First-principles data

At the DFT (PBE) level, Cd2SeS (Pmn21) (+1% (001) biaxial strain) (remark: doubtful) shows an ε(0) of 11.7. At the DFT (PBEsol) level, AlWCN (P3m1) shows a volume of 11.8 A^3/atom. According to AM05, ZrGeSi2O8 (Cmm2) has a volume of 9.5 A^3/atom. At the GFN1-xTB (tight binding) level, SiGe (P63/mmc) shows an average DOS within approximately ±0.2 eV of the Fermi level of 0.488 states/eV per atom, an average Fermi velocity of 6.331 10⁵ m/s and a total-energy difference E − E_P3m1 of 364.4 meV/atom. At the DFT (PBE) level, gamma-Li3PO4 (remark: doubtful) shows a harmonic mean of the directional hole effective masses of 4.059 m0. According to MACE-MPA-0 (machine-learned potential), La2MnSiO6 (P4/mmm) has a lowest zone-centre optic mode frequency (negative when imaginary) of -284.5 1/cm. At the CHGNet 0.3.0 (machine-learned potential) level, TaPO5 (C2/c) (-3.6% (100) biaxial strain) shows a strain energy per atom of 17.81 meV/atom and an average in-plane stress (σxx + σyy)/2 (tensile > 0) of -5.955 GPa. At the DFT (PBE) level, ScInN2 (P4/mmm) shows an a-axis lattice constant of 3.255 Å, a lattice parameter c of 4.659 Å, a theoretical density of 6.317 g/cc and an average nearest-neighbor distance of 2.302 Å.